{"formula": "Hf₀.₅Zr₀.₅O₂:Sc,H (Pbcn, Sc cation fraction 3.12%, H anion fraction 1.56%)", "case": "cell and ions relaxed to zero stress, single Zr₁₆Hf₁₅ScO₆₃H SQS cell", "xc": "r2SCAN+rVV10", "remark": "not checked against measurements", "calculated energy band gap (counting any defect levels) [eV]": 4.96}
{"formula": "cerium-doped ZrO₂ in the polar Pca2_1 phase, Ce on 12.5% of cation sites", "case": "(111)-oriented film at -2% epitaxial strain, biaxial, one Zr₂₈Ce₄O₆₄ special quasirandom structure, uniform switching through the Pbcm phase, oxygen ions passing through the cation planes", "xc": "HSE06 on r2SCAN+rVV10 geometries", "calculated energy band gap (at the transition state) [eV]": 3.96}
{"formula": "yttrium- and hydrogen-doped tetragonal ZrO₂ (space group P42/nmc) with Y on 3.12% of the cation sites and H on 1.56% of the anion sites", "case": "cell and ions relaxed to zero stress, single Zr₃₁YO₆₃H SQS cell", "xc": "HSE06 on r2SCAN+rVV10 geometries", "remark": "not checked against measurements", "calculated energy band gap (counting any defect levels) [eV]": 5.49}
{"formula": "GaN, layered hexagonal, buckling suppressed by constraint, cation-site dopants Li (4.17%) and Si (8.33%)", "case": "cell and ions relaxed to zero stress, single Ga₄₂Si₄Li₂N₄₈ SQS cell", "xc": "r2SCAN", "remark": "the same calculation in HSE06 missed its lab check", "calculated energy band gap (counting any defect levels) [eV]": 1.80}
{"formula": "polar orthorhombic (Pca21) ZrO2 with Ga on 6.25% of the cation sites and compensating vacancies on 1.56% of the O sites", "case": "clamped to the polar phase's (001) plane at -1% biaxial strain, in its own lowest orientation, one quasi-random Zr30Ga2O63 cell", "xc": "PBEsol", "remark": "not checked against measurements", "calculated energy band gap (counting any defect levels) [eV]": 3.62}
{"formula": "HfO₂:Gd (Pca2₁, 6.25% cation-site substitution, 1.56% of O sites vacant for charge balance)", "case": "εxx = εyy = -1% referred to the polar phase's (001) plane, this phase's own lowest-energy orientation, one SQS realization, Hf₃₀Gd₂O₆₃", "xc": "HSE06 on r2SCAN+rVV10 geometries", "remark": "not checked against measurements; 4f levels left out", "calculated energy band gap (counting any defect levels) [eV]": 4.91}
{"formula": "antiparallel bilayer of H-WTe2 on PtS2 in AbC AcA stacking", "case": "bottom-up stacking notation, uppercase anions, strained into a commensurate 1×1 cell", "xc": "r2SCAN+rVV10", "remark": "not checked against measurements", "calculated energy band gap [eV]": 0.68}
{"formula": "Be-doped wurtzite ZnO with Be on 8.33% of cation sites", "case": "(0001)-oriented film at +1% epitaxial strain, biaxial, one Zn₄₄Be₄O₄₈ special quasirandom structure, uniform switching through the hexagonal layered (h-BN-type) phase", "xc": "HSE06 on r2SCAN+rVV10 geometries", "calculated energy band gap (at the transition state) [eV]": 3.02}
{"formula": "anatase-type TiO₂ doped with 1 Ti-site Dy and 1 O-site F per 16 formula units", "case": "cell relaxed to zero stress, most favorable configuration found, in space group Pm", "xc": "HSE06 on r2SCAN+rVV10 geometries", "remark": "not checked against measurements; functionals give different space groups; 4f levels left out", "calculated energy band gap [eV]": 3.71}
{"formula": "wurtzite AlN with Ca on 16.7% of the cation sites and Ti on 16.7% of the cation sites", "case": "(0001) film at +1% biaxial strain, one quasi-random Al32Ca8Ti8N48 cell, uniform polarization reversal through the layered hexagonal structure", "xc": "HSE06 on r2SCAN+rVV10 geometries", "calculated energy band gap (at the transition state) [eV]": 1.50}
{"formula": "polar orthorhombic (Pca21) Hf0.5Zr0.5O2 with Y on 6.25% of the cation sites and H on 3.12% of the anion sites", "case": "stress-free, one quasi-random Hf15Zr15Y2O62H2 cell, uniform polarization reversal through the tetragonal structure", "xc": "HSE06 on r2SCAN+rVV10 geometries", "calculated energy band gap (at the transition state) [eV]": 5.73}
{"formula": "HfO₂:Sc (Pca2₁, 6.25% cation-site substitution, 1.56% of O sites vacant for charge balance)", "case": "(001)-oriented film at -1% epitaxial strain, biaxial, one Hf₃₀Sc₂O₆₃ special quasirandom structure, uniform switching through the t-phase", "xc": "HSE06 on r2SCAN+rVV10 geometries", "calculated energy band gap (at the transition state) [eV]": 5.71}
{"formula": "ZrO₂:Zn (Pca2₁, 3.12% cation-site substitution, 1.56% of O sites vacant for charge balance)", "case": "εxx = εyy = 0% referred to the polar phase's (111) plane, this phase's own lowest-energy orientation, one SQS realization, Zr₃₁ZnO₆₃", "xc": "r2SCAN+rVV10", "remark": "not checked against measurements", "calculated energy band gap (counting any defect levels) [eV]": 3.86}
{"formula": "parallel AbC BccB stacking of a GaSe-prototype AlS layer on a PtS₂ layer", "case": "bottom-up stacking notation, uppercase anions, strained into a commensurate 1×1 cell", "xc": "HSE06 on r2SCAN+rVV10 geometries", "remark": "not checked against measurements", "calculated energy band gap [eV]": 2.27}
{"formula": "polar orthorhombic (Pca21) ZrO₂ with La on 12.5% of the cation sites and Mo on 6.25% of the cation sites", "case": "cell and ions relaxed to zero stress, single Zr₂₆La₄Mo₂O₆₄ SQS cell", "xc": "HSE06 on r2SCAN+rVV10 geometries", "remark": "not checked against measurements", "calculated energy band gap (counting any defect levels) [eV]": 3.21}
{"formula": "ZrO₂:La (Pca2₁, 6.25% cation-site substitution, 1.56% of O sites vacant for charge balance)", "case": "εxx = εyy = 0% referred to the polar phase's (001) plane, this phase's own lowest-energy orientation, one SQS realization, Zr₃₀La₂O₆₃", "xc": "HSE06 on r2SCAN+rVV10 geometries", "remark": "not checked against measurements", "calculated energy band gap (counting any defect levels) [eV]": 4.90}